{"formula": "BaMn2(P2O7)2", "sg": "P-1", "case": "Mn(2p) photoemission peak, reference: ferromagnetic MnP, in space group 62", "xc": "r2SCAN meta-GGA", "binding energy from the valence band top [eV]": 639.48, "binding energy shift [eV]": 0.78, "screening part of the shift [eV]": 0.98}
{"formula": "scottyite (BaCu2Si2O7)", "case": "Cu(2p) photoemission peak, reference: copper, in space group 225", "xc": "r2SCAN meta-GGA", "remark": "Divalent Cu's line probably comes out about 2 eV too low, so even the shift's sign may be wrong", "binding energy from the valence band top [eV]": 931.15, "binding energy shift [eV]": -1.55, "screening part of the shift [eV]": -0.90}